Computed values

wurtzite AlN [P63mc], nearest-neighbor Ca_Al–Zr_Al pair, charge +1, spin 1/2, about C1 symmetry, nucleus: N with 4 Al at 1.85 to 1.90 Å, 2.76 Å from the atom with the most spin | HSE06 hybrid DFT | a_iso(¹⁴N): 4.40 MHz | ¹⁴N dipolar HFCC A_dip (A∥ = A_iso + 2A_dip): 3.82 MHz | quadrupolar coupling constant CQ for nitrogen-14: -0.07 MHz | spin density integrated over the atom's Voronoi cell: 0.066 electrons | s contribution to the site's PAW-sphere spin magnetisation: 0.003 electrons | spin-up minus spin-down p occupation in the atom's PAW sphere: 0.050 electrons